DFT results

Cd3Zn in P6_3/mmc by r²SCAN+rVV10 -> density 8.45 g/cm³, energy above the convex hull of competing phases 55 meV per atom, cohesive energy 1.36 eV per atom, DOS(EF) 0.22 per eV per atom
L12 HfPt3 in Pm-3m, (111) surface, slab: large by the study of adsorption in BEEF-vdW (on RPBE's structures) -> BEEF-vdW ensemble spread of the C* binding energy 0.50 eV, BEEF-vdW ensemble spread of the O* binding energy 0.16 eV, σ_BEEF-vdW(ΔE_ads(C) − ΔE_ads(O)) 0.55 eV
CsH4Y in P4/nbm by DFT (r2SCAN) -> volume 17.0 Å³ per atom
NiTe6Zr3 in P-31m by DFT (r2SCAN) -> shear modulus G 32 GPa, modulus of elasticity 78 GPa
GdO24Sc15 in P1 by DFT (r2SCAN) -> volume 12.4 Å³ per atom
Sr9Lu3ScGa2O18 in P-3c1, gap: HSE06, wavelength: 589, thickness: 500 by r²SCAN with independent particles and HSE06's gap -> polarization anisotropy of the absorption onset 0.09 eV, absorption coefficient at 589 nm 0.00 per μm, theoretical maximum solar cell efficiency for a film 500 nm thick 0.0 %, ion-clamped dielectric constant within the independent-particle approximation (IPA) 3.64, Vd 40.5
AlIn2Pd4Pt(010) surface in Pbam by r²SCAN+rVV10 -> work function Φ 4.44 eV
Ni2TaTe3 in P2_1/m by DFT (PBEsol) -> density 8.49 g/cm³, DOS(EF) 0.41 per eV per atom
AgPt3(0001) surface in R-3m by learned potential, on a structure that it relaxed and DFT didn't -> MLIP adsorption energy of O (MLIP-relaxed structure, no DFT relaxation) 2.64 eV, CO adsorption energy from a machine learning potential (structure relaxed with that potential, not DFT) -0.14 eV, machine-learning force field (MLFF) ΔE_ads(O) − ΔE_ads(CO) after MLFF relaxation with no DFT refinement 2.78 eV
Pr3Si2(10-10) surface in R-3 by DFT (PBEsol) -> work function Φ 3.13 eV
L12 Al3Li by DFT (r2SCAN) -> K0 70 GPa
Fe3LaSi2 in P6/mmm by DFT (r2SCAN) -> magnetic moment 0.00 μ_B/atom
Hg3S2Se in Cc, missing S atom by a hydrogen-like model (on r²SCAN+rVV10's band mass) (remark: a hydrogen-like estimate) -> energy distance from the anion vacancy's deepest charge transition level to the closer band edge with the HSE06 hybrid functional 0.01 eV, EC − ED (HSE06) 0.00 eV
Sc2Ir3Al9 in C2/c by DFT (r2SCAN) -> direction-averaged CLTE at 300 K (full QHA with r2SCAN) 8.6 ppm/°C, absolute ratio of negative- to positive-Grüneisen mode contributions to thermal expansion at 300 K, calculated with r²SCAN 0.00 %
diboron trisulfide in C2/m by optB86b-vdW -> theoretical energy gap 1.25 eV [observed: B2S3 (phase not stated): band gap = 3.7 eV]
MnPd15Se32 in P1 by r²SCAN+rVV10 -> density 6.66 g/cm³, energy above the convex hull of competing phases 26 meV per atom, cohesive energy 3.58 eV per atom, DOS(EF) 0.07 per eV per atom